Calculated properties

| Compound | Case | Functional | Remark | Result |
|---|---|---|---|---|
| isolated B⁰–Ne⁰ atom pair | lowest electronic state found, relative to the separate atoms | scalar-relativistic r²SCAN | not checked against measurements | pair potential V(r) at r = 0.6 Å 87.49 eV; pair potential V(r) at r = 0.7 Å 48.69 eV; pair potential V(r) at r = 0.8 Å 27.80 eV; pair potential V(r) at r = 0.9 Å 16.43 eV; pair potential V(r) at r = 1 Å 10.14 eV; pair potential V(r) at r = 1.1 Å 6.580 eV |
| isolated Cr⁰–Tc⁰ atom pair | lowest electronic state found, relative to the separate atoms | scalar-relativistic MP2 | not checked against measurements; far from CCSD(T), as second order isn't enough | pair potential V(r) at r = 1.2 Å 24.60 eV; pair potential V(r) at r = 1.3 Å 8.295 eV; pair potential V(r) at r = 1.8 Å 0.577 eV |
| an isolated pair of neutral Br and Pd atoms | lowest electronic state found, relative to the separate atoms | scalar-relativistic r²SCAN | not checked against measurements | pair potential V(r) at r = 1.3 Å 42.39 eV; pair potential V(r) at r = 1.4 Å 25.88 eV; pair potential V(r) at r = 1.5 Å 15.28 eV; pair potential V(r) at r = 1.6 Å 8.417 eV; pair potential V(r) at r = 1.8 Å 1.146 eV; pair potential V(r) at r = 2 Å -1.707 eV |
| isolated Tc⁰–Pt⁰ atom pair | lowest electronic state found, relative to the separate atoms | scalar-relativistic r²SCAN | not checked against measurements; r2SCAN's free Tc atom has a configuration that isn't the lowest in CCSD(T); lacks spin-orbit coupling, which matters here | pair potential V(r) at r = 1.1 Å 149.9 eV; pair potential V(r) at r = 1.2 Å 91.20 eV; pair potential V(r) at r = 1.3 Å 54.86 eV; pair potential V(r) at r = 1.4 Å 32.43 eV; pair potential V(r) at r = 1.5 Å 18.62 eV; pair potential V(r) at r = 1.6 Å 10.18 eV |
| isolated Cu⁰–Sr⁰ atom pair | lowest electronic state found, relative to the separate atoms | scalar-relativistic LDA | not checked against measurements | pair potential V(r) at r = 0.25 Å 11137.1 eV; pair potential V(r) at r = 0.3 Å 7233.9 eV; pair potential V(r) at r = 0.35 Å 4811.3 eV; pair potential V(r) at r = 0.4 Å 3354.7 eV; pair potential V(r) at r = 0.45 Å 2399.0 eV; pair potential V(r) at r = 0.5 Å 1746.7 eV |
| isolated Fe⁰–I⁰ atom pair | lowest electronic state found, relative to the separate atoms | scalar-relativistic PBE0 | not checked against measurements | pair potential V(r) at r = 0.7 Å 654.3 eV; pair potential V(r) at r = 0.8 Å 404.7 eV; pair potential V(r) at r = 0.9 Å 257.4 eV; pair potential V(r) at r = 1 Å 163.0 eV; pair potential V(r) at r = 1.1 Å 103.5 eV; pair potential V(r) at r = 1.2 Å 67.52 eV |
| isolated P⁰–Ge⁰ atom pair | lowest electronic state found, relative to the separate atoms | scalar-relativistic ωB97M-V | not checked against measurements | pair potential V(r) at r = 1.8 Å -2.123 eV; pair potential V(r) at r = 2 Å -3.159 eV |
| isolated Li⁰–Xe⁰ atom pair | lowest electronic state found, relative to the separate atoms | scalar-relativistic PBE0 | not checked against measurements | pair potential V(r) at r = 1.4 Å 12.72 eV; pair potential V(r) at r = 1.5 Å 9.107 eV; pair potential V(r) at r = 1.6 Å 6.485 eV; pair potential V(r) at r = 1.8 Å 3.256 eV; pair potential V(r) at r = 2 Å 1.636 eV; pair potential V(r) at r = 2.2 Å 0.842 eV |